| compound | functional | remark | result | measured |
|---|---|---|---|---|
| Cu2O (110) (Pn-3m)/RbLuSe2 (10-14) (R-3m) heterostructure | r²SCAN+rVV10 with HSE06 band edges | - | band offset VBM(Cu2O) − VBM(RbLuSe2) 0.385 eV; band offset CBM(Cu2O) − CBM(RbLuSe2) -0.318 eV | - |
| MoS2 (0001) (P63/mmc)/Si (111) (Fd-3m) heterostructure, coincidence cell 2 | r²SCAN+rVV10 with HSE06 band edges | - | band offset VBM(MoS2) − VBM(Si) -0.0713 eV; band offset CBM(MoS2) − CBM(Si) 0.259 eV | - |
| SnO2 (100) (P42/mnm)/KErS2 (10-11) (R-3m) heterostructure | r²SCAN+rVV10 with HSE06 band edges | 4f levels left out | band offset VBM(SnO2) − VBM(KErS2) -1.82 eV; band offset CBM(SnO2) − CBM(KErS2) -2.17 eV | - |
| Immm LiC(101) on Fm-3m BaO(100) | r²SCAN+rVV10 with HSE06 band edges | - | band offset VBM(LiC) − VBM(BaO) -1.20 eV; band offset CBM(LiC) − CBM(BaO) 0.215 eV | - |
| RbYS2 (0001) (R-3m)/Cs2ZrCl6 (110) (Fm-3m) heterostructure, coincidence cell 2 | r²SCAN+rVV10 with HSE06 band edges | - | band offset VBM(RbYS2) − VBM(Cs2ZrCl6) 4.23 eV; band offset CBM(RbYS2) − CBM(Cs2ZrCl6) 2.52 eV | - |
| Nd2O3 (0001) (P-3m1)/CaZn2P2 (0001) (P-3m1) heterostructure | r²SCAN+rVV10 with HSE06 band edges | 4f levels left out | band offset VBM(Nd2O3) − VBM(CaZn2P2) -2.81 eV; band offset CBM(Nd2O3) − CBM(CaZn2P2) 0.971 eV | - |
| Fm-3m Li2Te(111) on P-3m1 BaMg2As2(0001) | r²SCAN+rVV10 with HSE06 band edges | - | band offset VBM(Li2Te) − VBM(BaMg2As2) -0.978 eV; band offset CBM(Li2Te) − CBM(BaMg2As2) 0.369 eV | - |
| AlN (10-10) (P63mc)/MgO (100) (Fm-3m) heterostructure, coincidence cell 2 | r²SCAN+rVV10 with HSE06 band edges | - | band offset VBM(AlN) − VBM(MgO) 1.26 eV; band offset CBM(AlN) − CBM(MgO) 0.211 eV | the interface of AlN with MgO: valence band offset = 0.2 eV (AlN's edge is the higher, film, XPS), conduction band offset = 1.5 eV (MgO's edge is the higher, film, XPS) |